monazite-type BiPO4 [P21/c] was studied in DFT-r2SCAN, where its bulk-to-shear modulus ratio equals 2.21, its longitudinal sound velocity equals 5.06 km/s, its v_t equals 2.69 km/s, its v_m equals 3.00 km/s, its T_D equals 386 K and its κ_ph,min equals 1.1 W/m·K.

InVO4 [Cmcm] was studied in DFT-r2SCAN, where its bulk-to-shear modulus ratio equals 1.94, its longitudinal sound velocity equals 5.61 km/s, its v_t equals 3.10 km/s, its v_m equals 3.46 km/s, its T_D equals 432 K and its κ_ph,min equals 1.2 W/m·K.

Within DFT-r2SCAN, Cs2ZnH4 (cesium zinc hydride) [Pnma] is found to have a bulk-to-shear modulus ratio of 1.60, a longitudinal sound velocity of 2.70 km/s, a v_t of 1.58 km/s, a v_m of 1.75 km/s, a T_D of 187 K and a κ_ph,min of 0.42 W/m·K.

Within r²SCAN+rVV10, SnLa8Sb3Te4 [R-3m] (remark: metallic, and in good metals electrons carry most of the heat) is found to have a bulk-to-shear modulus ratio of 1.81, a longitudinal sound velocity of 3.95 km/s, a v_t of 2.23 km/s, a v_m of 2.48 km/s, a T_D of 227 K and a κ_ph,min of 0.44 W/m·K.

ordered AuGa1.5Al0.5 [P-4m2] was studied in DFT-r2SCAN (remark: metallic, and in good metals electrons carry most of the heat), where its bulk-to-shear modulus ratio equals 3.90, its longitudinal sound velocity equals 3.66 km/s, its v_t equals 1.60 km/s, its v_m equals 1.81 km/s, its T_D equals 203 K and its κ_ph,min equals 0.54 W/m·K.

C10H12BrNO3S [P2_1] was studied in r²SCAN+rVV10, where its bulk-to-shear modulus ratio equals 2.96, its longitudinal sound velocity equals 3.07 km/s, its v_t equals 1.48 km/s, its v_m equals 1.67 km/s, its T_D equals 230 K and its κ_ph,min equals 0.72 W/m·K.

La2Zn3Ga5 [P-4m2] was studied in DFT-r2SCAN (remark: metallic, and in good metals electrons carry most of the heat), where its bulk-to-shear modulus ratio equals 1.85, its longitudinal sound velocity equals 4.38 km/s, its v_t equals 2.45 km/s, its v_m equals 2.73 km/s, its T_D equals 301 K and its κ_ph,min equals 0.71 W/m·K.

Within r²SCAN+U, MnSiF6 [P2_1/c] is found to have a bulk-to-shear modulus ratio of 0.99, a longitudinal sound velocity of 4.44 km/s, a v_t of 2.91 km/s, a v_m of 3.19 km/s, a T_D of 412 K and a κ_ph,min of 1.1 W/m·K.

Ag3HfTe4 [P-43m] was studied in r²SCAN+rVV10 (remark: metallic, and in good metals electrons carry most of the heat), where its bulk-to-shear modulus ratio equals 4.25, its longitudinal sound velocity equals 1.92 km/s, its v_t equals 0.81 km/s, its v_m equals 0.92 km/s, its T_D equals 87 K and its κ_ph,min equals 0.20 W/m·K.

the V-Mn-Fe compound V3Mn4Fe [P4/mmm] was studied in DFT-r2SCAN (remark: metallic, and in good metals electrons carry most of the heat), where its bulk-to-shear modulus ratio equals 1.27, its longitudinal sound velocity equals 5.27 km/s, its v_t equals 3.27 km/s, its v_m equals 3.60 km/s, its T_D equals 455 K and its κ_ph,min equals 1.2 W/m·K.

Within DFT-r2SCAN, the Ca-Zn-Al compound Ca2Zn16Al [R3m] (remark: metallic, and in good metals electrons carry most of the heat) is found to have a bulk-to-shear modulus ratio of 1.53, a longitudinal sound velocity of 4.86 km/s, a v_t of 2.87 km/s, a v_m of 3.18 km/s, a T_D of 377 K and a κ_ph,min of 0.93 W/m·K.

Within r²SCAN+U, Zn2FeRh3O8 (zinc iron rhodium oxide) [R-3m] is found to have a bulk-to-shear modulus ratio of 3.27, a longitudinal sound velocity of 6.39 km/s, a v_t of 2.98 km/s, a v_m of 3.35 km/s, a T_D of 450 K and a κ_ph,min of 1.4 W/m·K.